r2SCAN+D3(BJ) run on AgHS in Aem2, -0.75% biaxial strain in the (100) plane (remark: doubtful: it relaxed to a cell whose proportions differ from the given one's by over 8%) finished: mean atomic volume = 18.1 A^3/atom
GGA-PBEsol run on Ba2SiF8 in C2/m finished: mean atomic volume = 16.3 A^3/atom
LDA run on ordered In0.5Ga0.25Al0.25As in P-4m2 finished: mean atomic volume = 24.6 A^3/atom
MACE-MPA-0 (machine-learned potential) run on ScAl2N3 in P-6m2, -0.75% uniaxial strain along [1-100] finished: mean atomic volume = 11.1 A^3/atom
PET-OMat-S (machine-learned potential) run on Al2Ga2N3P in P3m1 finished: mean atomic volume = 13.1 A^3/atom
r²SCAN run on MgZrZn2 in P4/mmm finished: mean atomic volume = 17.7 A^3/atom
PET-OMat-S (machine-learned potential) run on Pd2CuAl3 intermetallic in P4/mmm finished: mean atomic volume = 14.2 A^3/atom
r2SCAN+SOC run on Hf3TaAl2C2 in P3m1 finished: mean atomic volume = 15.8 A^3/atom
GGA-PBEsol run on barium aluminum copper arsenide BaAlCuAs2 in I-4m2 finished: mean atomic volume = 21.3 A^3/atom
HSE run on ordered Cd0.4Mg0.6S0.6Se0.4 in Imm2 finished: mean atomic volume = 25.1 A^3/atom
MS-PBEl run on rubidium chromium sulfide RbCrS2 in R3m, -2% biaxial strain in the (10-10) plane finished: mean atomic volume = 21.6 A^3/atom
rMS-RPBEl run on LaAg2Al3 intermetallic in P6/mmm finished: mean atomic volume = 19.9 A^3/atom